First-principles data

1. Si2CN4 (space group Aea2, orthorhombic), Ca_Si: DFT (r2SCAN) (remark: this charge state isn't settled) d_NN(Ca–N) at q = -2 2.25 Å, Ca dopant offset from the lattice site at q = -2 0.85 Å